Q: What does r²SCAN give for a Ga atom (neighbours O at 1.83, 1.86 and 1.87 Å; H at 1.58 Å; nearest metal Ga at 2.93 Å; 1.58 Å from the defect) at an O vacancy holding two H (charge 0; as two H on metals; the missing O was bonded to 3 Ga; nearest metals Ga at 1.9 Å, Ga at 2.0 Å, Ga at 2.1 Å, Ga at 3.7 Å and Ga at 3.9 Å) in amorphous InGaO_x (In/Ga = 1/5) (remark: not checked against measurements; a learned potential made the glass; with the core hole its sign may differ)?
A: The initial-state Ga 1s binding-energy shift (relative to its element's mean in the defect-free film) is 0.31 eV and the initial-state Ga 1s binding-energy shift (relative to the same atom without the defect) is -0.19 eV.

Q: What does r²SCAN give for a Ga atom (bonded to 6 O; to 5 O without the defect; 3.81 Å from the defect) at interstitial H (charge -1; as H on metal; nearest metals In at 1.7 Å, Ga at 2.6 Å, In at 2.8 Å, In at 3.0 Å and In at 3.4 Å) in amorphous InGaO_x (In/Ga = 2/1) (remark: not checked against measurements; a learned potential made the glass; usually not the lowest form at this charge; includes a lasting rearrangement of the glass; without the cell's charged background, about 0.2 eV higher per unit of positive charge; with the core hole its sign may differ)?
A: The initial-state Ga 1s binding-energy shift (relative to its element's mean in the defect-free film) is -0.21 eV and the initial-state Ga 1s binding-energy shift (relative to the same atom without the defect) is -0.11 eV.

Q: What does r²SCAN give for a Ga atom (bonded to 4 O; 2.87 Å from the defect) at an O vacancy (charge +2; the missing O was bonded to 2 Ga and 1 Zn; nearest metals Zn at 2.3 Å, Ga at 2.9 Å, Ga at 2.9 Å, Zn at 3.0 Å and Zn at 3.2 Å) in amorphous GaZnO_x (Ga/Zn = 1/5) (remark: not checked against measurements; a learned potential made the glass; includes a lasting rearrangement of the glass; without the cell's charged background, about 0.2 eV higher per unit of positive charge; with the core hole its sign may differ)?
A: The initial-state Ga 1s binding-energy shift (relative to its element's mean in the defect-free film) is 0.07 eV and the initial-state Ga 1s binding-energy shift (relative to the same atom without the defect) is -0.10 eV.

Task: estimate the r²SCAN result for a Ga atom (neighbours O at 1.89, 1.94, 2.04 and 2.06 Å; H at 1.59 Å; nearest metal Ga at 3.06 Å; 1.59 Å from the defect) at an O vacancy holding one H (charge +1; as H on metal; the missing O was bonded to 1 In and 2 Ga; nearest metals Ga at 2.0 Å, In at 2.1 Å, Ga at 2.2 Å, Ga at 3.1 Å and In at 3.6 Å) in amorphous 1:4:1 indium-gallium-zinc oxide (remark: not checked against measurements; a learned potential made the glass; without the cell's charged background, about 0.2 eV higher per unit of positive charge; with the core hole its sign may differ).
Answer: initial-state Ga 1s binding-energy shift (relative to its element's mean in the defect-free film) -0.35 eV and initial-state Ga 1s binding-energy shift (relative to the same atom without the defect) -0.44 eV

Task: estimate the r²SCAN result for a Ga atom (bonded to 4 O; 3.00 Å from the defect) at interstitial H (charge +1; as a hydroxyl; nearest metals Ga at 2.4 Å, Zn at 2.5 Å, Zn at 2.6 Å, Ga at 2.7 Å and Ga at 3.0 Å) in amorphous GaZnO_x (Ga/Zn = 2/1) (remark: not checked against measurements; a learned potential made the glass; includes a lasting rearrangement of the glass; without the cell's charged background, about 0.2 eV higher per unit of positive charge; with the core hole its sign may differ).
Answer: initial-state Ga 1s binding-energy shift (relative to its element's mean in the defect-free film) -0.20 eV and initial-state Ga 1s binding-energy shift (relative to the same atom without the defect) -0.07 eV

Task: estimate the r²SCAN result for a Ga atom (bonded to 4 O; 3.79 Å from the defect) at an O vacancy holding one H (charge +1; as H on metal; the missing O was bonded to 3 Ga; nearest metals Ga at 1.9 Å, Ga at 2.0 Å, Ga at 2.3 Å, Ga at 3.4 Å and Ga at 3.4 Å) in amorphous GaZnO_x (Ga/Zn = 5/1) (remark: not checked against measurements; a learned potential made the glass; without the cell's charged background, about 0.2 eV higher per unit of positive charge; with the core hole its sign may differ).
Answer: initial-state Ga 1s binding-energy shift (relative to its element's mean in the defect-free film) -0.16 eV and initial-state Ga 1s binding-energy shift (relative to the same atom without the defect) 0.00 eV

Q: What does r²SCAN give for a Ga atom (with a share of the trapped electrons; neighbours O at 1.91, 1.92 and 1.96 Å; nearest metal Zn at 2.49 Å; 1.54 Å from the defect) at an O vacancy with one H 2.9 Å away (charge -1; as H on metal; the missing O was bonded to 1 Ga and 2 Zn; the metals nearest to the vacant site are Ga at 1.5 Å, Zn at 1.7 Å, Zn at 1.8 Å, Zn at 2.7 Å and Ga at 3.3 Å) in amorphous In-Ga-Zn oxide (In:Ga:Zn = 1:3:6) (remark: not checked against measurements; a learned potential made the glass; metals trap two of the electrons, and in HSE06 such forms are almost never as stable as charge +1; without the cell's charged background, about 0.2 eV higher per unit of positive charge; with the core hole its sign may differ)?
A: The initial-state Ga 1s binding-energy shift (relative to its element's mean in the defect-free film) is 0.09 eV and the initial-state Ga 1s binding-energy shift (relative to the same atom without the defect) is 0.14 eV.

Q: What does r²SCAN give for a Ga atom (bonded to 4 O; to 5 O without the defect; 2.30 Å from the defect) at an O vacancy (charge 0; the missing O was bonded to 2 Ga and 2 Zn; nearest metals Zn at 1.5 Å, Ga at 1.5 Å, Zn at 2.3 Å, Ga at 2.3 Å and Ga at 3.5 Å) in amorphous 1:3:2 indium-gallium-zinc oxide (remark: not checked against measurements; a learned potential made the glass; with the core hole its sign may differ)?
A: The initial-state Ga 1s binding-energy shift (relative to its element's mean in the defect-free film) is 0.17 eV and the initial-state Ga 1s binding-energy shift (relative to the same atom without the defect) is 0.16 eV.

Q: What does r²SCAN give for a Ga atom (neighbours O at 1.86, 1.88 and 1.89 Å; H at 1.56 Å; nearest metal Ga at 3.03 Å; 1.56 Å from the defect) at an O vacancy holding one H (charge -1; as H on metal; the missing O was bonded to 2 Ga and 1 Zn; nearest metals Ga at 1.7 Å, Ga at 2.0 Å, Zn at 2.2 Å, Ga at 3.6 Å and Ga at 3.6 Å) in amorphous GaZnO_x (Ga/Zn = 1/1) (remark: not checked against measurements; a learned potential made the glass; metals trap two of the electrons; without the cell's charged background, about 0.2 eV higher per unit of positive charge; with the core hole its sign may differ)?
A: The initial-state Ga 1s binding-energy shift (relative to its element's mean in the defect-free film) is 0.11 eV and the initial-state Ga 1s binding-energy shift (relative to the same atom without the defect) is -0.31 eV.

Q: What does r²SCAN give for a Ga atom (bonded to 4 O; 3.22 Å from the defect) at an O vacancy holding two H (charge 0; as two H on metals; the missing O was bonded to 2 In, 1 Ga and 1 Zn; nearest metals In at 2.0 Å, Ga at 2.3 Å, Zn at 2.6 Å, In at 2.6 Å and Zn at 3.5 Å) in a-InGaZnO4 at a low density of 4.75 g/cm³ (remark: not checked against measurements; a learned potential made the glass; includes a lasting rearrangement of the glass; with the core hole its sign may differ)?
A: The initial-state Ga 1s binding-energy shift (relative to its element's mean in the defect-free film) is -0.18 eV and the initial-state Ga 1s binding-energy shift (relative to the same atom without the defect) is 0.26 eV.

Task: estimate the r²SCAN result for a Ga atom (neighbours O at 1.86, 1.95, 1.97 and 2.09 Å; H at 1.65 Å; nearest metal Ga at 2.95 Å; 1.65 Å from the defect) at an O vacancy holding one H (charge +1; as H on metal; the missing O was bonded to 3 Ga; nearest metals Ga at 1.9 Å, Ga at 2.1 Å, Ga at 2.1 Å, Ga at 3.0 Å and Ga at 3.2 Å) in amorphous Ga2O3 (remark: not checked against measurements; a learned potential made the glass; without the cell's charged background, about 0.2 eV higher per unit of positive charge; with the core hole its sign may differ).
Answer: initial-state Ga 1s binding-energy shift (relative to its element's mean in the defect-free film) 0.13 eV and initial-state Ga 1s binding-energy shift (relative to the same atom without the defect) 0.29 eV

Task: estimate the r²SCAN result for a Ga atom (bonded to 4 O; 3.87 Å from the defect) at interstitial H (charge -1; as H on metal; nearest metals Ga at 1.6 Å, Zn at 2.1 Å, In at 2.8 Å, Zn at 3.0 Å and Zn at 3.2 Å) in amorphous 1:2:1 indium-gallium-zinc oxide (remark: not checked against measurements; a learned potential made the glass; usually not the lowest form at this charge; without the cell's charged background, about 0.2 eV higher per unit of positive charge; with the core hole its sign may differ).
Answer: initial-state Ga 1s binding-energy shift (relative to its element's mean in the defect-free film) -0.11 eV and initial-state Ga 1s binding-energy shift (relative to the same atom without the defect) -0.04 eV

Task: estimate the r²SCAN result for a Ga atom (bonded to 5 O; 3.38 Å from the defect) at interstitial H (charge -1; as a hydroxyl; nearest metals Ga at 2.4 Å, Ga at 2.4 Å, Ga at 2.5 Å, Ga at 2.7 Å and In at 2.9 Å) in amorphous In-Ga oxide (In:Ga = 1:2) (remark: not checked against measurements; a learned potential made the glass; metals trap two of the electrons, and in HSE06 such forms are almost never as stable as charge +1; includes a lasting rearrangement of the glass; without the cell's charged background, about 0.2 eV higher per unit of positive charge; with the core hole its sign may differ).
Answer: initial-state Ga 1s binding-energy shift (relative to its element's mean in the defect-free film) -0.14 eV and initial-state Ga 1s binding-energy shift (relative to the same atom without the defect) 0.05 eV

Q: What does r²SCAN give for a Ga atom (bonded to 4 O; to 5 O without the defect; 2.41 Å from the defect) at an O vacancy (charge 0; the missing O was bonded to 1 In and 2 Ga; nearest metals Ga at 1.5 Å, In at 1.9 Å, Ga at 2.4 Å, Ga at 3.3 Å and Ga at 3.7 Å) in amorphous In-Ga-Zn oxide (In:Ga:Zn = 2:3:1) (remark: not checked against measurements; a learned potential made the glass; with the core hole its sign may differ)?
A: The initial-state Ga 1s binding-energy shift (relative to its element's mean in the defect-free film) is 0.03 eV and the initial-state Ga 1s binding-energy shift (relative to the same atom without the defect) is 0.18 eV.

Q: What does r²SCAN give for a Ga atom (with a share of the trapped electrons; neighbours O at 1.88, 1.88 and 1.94 Å; nearest metal In at 2.67 Å; 1.5 Å from the defect) at an O vacancy (charge 0; the missing O was bonded to 1 In and 2 Ga; nearest metals Ga at 1.5 Å, In at 1.6 Å, Ga at 2.6 Å, Ga at 3.3 Å and In at 3.4 Å) in amorphous InGaO_x (In/Ga = 1/1) (remark: not checked against measurements; a learned potential made the glass; with the core hole its sign may differ)?
A: The initial-state Ga 1s binding-energy shift (relative to its element's mean in the defect-free film) is 0.27 eV and the initial-state Ga 1s binding-energy shift (relative to the same atom without the defect) is 0.33 eV.

Task: estimate the r²SCAN result for a Ga atom (bonded to 5 O; to 4 O without the defect; 3.66 Å from the defect) at an O vacancy (charge 0; the missing O was bonded to 1 Ga and 2 Zn; nearest metals Zn at 1.3 Å, Ga at 1.6 Å, Zn at 1.7 Å, Zn at 3.4 Å and Ga at 3.5 Å) in amorphous GaZnO_x (Ga/Zn = 1/2) (remark: not checked against measurements; a learned potential made the glass; with the core hole its sign may differ).
Answer: initial-state Ga 1s binding-energy shift (relative to its element's mean in the defect-free film) 0.13 eV and initial-state Ga 1s binding-energy shift (relative to the same atom without the defect) -0.05 eV

Q: What does r²SCAN give for a Ga atom (bonded to 4 O; 3.26 Å from the defect) at an O vacancy (charge 0; the missing O was bonded to 2 In, 1 Ga and 1 Zn; nearest metals Zn at 1.7 Å, Ga at 1.7 Å, In at 2.4 Å, In at 2.4 Å and Ga at 3.3 Å) in amorphous 4:1:1 indium-gallium-zinc oxide (remark: not checked against measurements; a learned potential made the glass; with the core hole its sign may differ)?
A: The initial-state Ga 1s binding-energy shift (relative to its element's mean in the defect-free film) is 0.12 eV and the initial-state Ga 1s binding-energy shift (relative to the same atom without the defect) is 0.10 eV.

Task: estimate the r²SCAN result for a Ga atom (neighbours O at 1.80, 1.81, 1.82 and 1.84 Å; nearest metal Zn at 3.01 Å; 3.75 Å from the defect) at an O vacancy (charge +2; the missing O was bonded to 1 In and 2 Ga; nearest metals In at 2.2 Å, Ga at 2.4 Å, Ga at 3.2 Å, In at 3.7 Å and Ga at 3.8 Å) in amorphous 3:2:1 indium-gallium-zinc oxide (remark: not checked against measurements; a learned potential made the glass; without the cell's charged background, about 0.2 eV higher per unit of positive charge; with the core hole its sign may differ).
Answer: initial-state Ga 1s binding-energy shift (relative to its element's mean in the defect-free film) -0.19 eV and initial-state Ga 1s binding-energy shift (relative to the same atom without the defect) -0.50 eV